Simulation summary

compound  theory  remark  result
a-Al32.6Zr6.2O61.2  r2SCAN+rVV10  a learned potential made the glass  density 3.666 g/cm³; Young's modulus 161 GPa; mean coordination of the cations 4.93; mean bond length 1.876 Å; formation energy -3.30 eV/atom
a-Ti16.8Zn9.6Ta5.3Ge3.9O64.3  DFT (r2SCAN)  a learned potential made the glass  static dielectric constant 20.2
NiSi metallic glass (atomic ratio Ni:Si = 82:18)  DFT (r2SCAN)  a learned potential made the glass  density 8.216 g/cm³; mean coordination 12.2; mean bond length 2.463 Å; formation energy -0.188 eV/atom
a-In26.5W7.1Sn1.8O64.6  r2SCAN with HSE06's shift  a learned potential made the glass  calculated Tauc gap 3.22 eV; refractive index at 633 nm 2.100
amorphous Si56La32B12 oxynitride with 41% N  r2SCAN+rVV10  a learned potential made the glass  density 4.210 g/cm³; Young's modulus 101 GPa; mean coordination of the cations 4.94; mean bond length 2.084 Å; formation energy -2.41 eV/atom
a-In26.5Zn16.9O56.6  r2SCAN+rVV10  a learned potential made the glass  density 6.486 g/cm³; Young's modulus 103 GPa; mean coordination of the cations 5.00; mean bond length 2.104 Å; formation energy -1.69 eV/atom
a-GeSe (atomic ratio Ge:Se = 37:63)  r2SCAN+rVV10  a learned potential made the glass  density 4.328 g/cm³; Young's modulus 19.2 GPa; mean coordination 2.71; mean bond length 2.393 Å; formation energy -0.192 eV/atom
a-Sn12.7Zn11.2Ga8.9Hf5.8O61.5  DFT (r2SCAN)  a learned potential made the glass  static dielectric constant 14.8
CoNiB metallic glass (atomic ratio Co:Ni:B = 65:14:21)  DFT (r2SCAN)  a learned potential made the glass  density 8.352 g/cm³; mean coordination 12.1; mean bond length 2.391 Å; formation energy 0.0238 eV/atom
amorphous Ge22Sb5Te49Se24  r2SCAN with HSE06's shift  a learned potential made the glass  refractive index at 1550 nm 3.696
amorphous zirconium tantalum yttrium oxide (Ta/(Zr+Ta+Y) = 0.4, Y/(Zr+Ta+Y) = 0.09)  r2SCAN+rVV10  a learned potential made the glass  density 6.551 g/cm³; Young's modulus 122 GPa; mean coordination of the cations 6.29; mean bond length 2.092 Å; formation energy -3.41 eV/atom
a-Zr16.7Te16.7O66.7  r2SCAN with HSE06's shift  a learned potential made the glass  calculated Tauc gap 4.07 eV; refractive index at 633 nm 2.125